Computed values

Formula  Space group  Method  Result
In₂(CN₂)₃  C2/m, #12  DFT-HSE06  calculated band-gap energy 3.51 eV
Sr₂Cu₃NbO₆  P6₃/mcm, #193  DFT-r2SCAN  volume 16.0 Å^3/atom